Calculated properties

At the DFT-r2SCAN level, MgHgSe2 (space group R3m) shows a lowest Γ-point phonon frequency excluding acoustic modes (imaginary reported as negative) of 33.18 cm^-1.
According to MACE-MPA-0 (machine-learned potential), Ti2NiCN2 (space group P3m1) has a lowest Γ-point phonon frequency excluding acoustic modes (imaginary reported as negative) of 60.64 cm^-1.
At the PBE+D3(BJ) level, YLuCl6 (space group C2) (-1% uniaxial strain along [100]) shows a lowest Γ-point phonon frequency excluding acoustic modes (imaginary reported as negative) of 49.14 cm^-1.
According to DFT (LDA), ScBiSe2Te (space group R3m) has a lowest Γ-point phonon frequency excluding acoustic modes (imaginary reported as negative) of 46.66 cm^-1.
According to DFT-PBEsol, half-Heusler LuNiSb (space group F-43m) (+1.2% biaxial strain in the (111) plane) has a lowest Γ-point phonon frequency excluding acoustic modes (imaginary reported as negative) of 156.0 cm^-1.
According to DFT-r2SCAN, Mg2ZnO3 (space group P-3m1) (-1.6% uniaxial strain along [0001]) has a lowest Γ-point phonon frequency excluding acoustic modes (imaginary reported as negative) of 149.4 cm^-1, a mean clamped-ion dielectric constant of 3.447, a direction-averaged n(0) of 1.857 and an extraordinary minus ordinary refractive index of -0.028.
At the PET-OMat-S (machine-learned potential) level, L21 FeCo2In (P = 9 GPa) shows a lowest Γ-point phonon frequency excluding acoustic modes (imaginary reported as negative) of 193.1 cm^-1.
At the DFT-PBE level, BaCaTi2O6 (space group P4mm) shows a lowest Γ-point phonon frequency excluding acoustic modes (imaginary reported as negative) of 123.3 cm^-1, a mean clamped-ion dielectric constant of 5.423, a direction-averaged n(0) of 2.329 and an extraordinary minus ordinary refractive index of -0.194.
At the MACE-MPA-0 (machine-learned potential) level, SnGe2C (space group R3m) shows a lowest Γ-point phonon frequency excluding acoustic modes (imaginary reported as negative) of 74.50 cm^-1.
At the SevenNet-0 (machine-learned potential) level, LaSc5Al2O12 (space group Cm) shows a lowest Γ-point phonon frequency excluding acoustic modes (imaginary reported as negative) of 52.43 cm^-1.
According to MACE-MPA-0 (machine-learned potential), cubic perovskite BaMoO3 (space group Pm-3m) (+1% biaxial strain in the (110) plane) has a lowest Γ-point phonon frequency excluding acoustic modes (imaginary reported as negative) of 96.92 cm^-1.
According to PET-OMat-S (machine-learned potential), Y2ZnP2Br2 (space group R3m) has a lowest Γ-point phonon frequency excluding acoustic modes (imaginary reported as negative) of 31.67 cm^-1.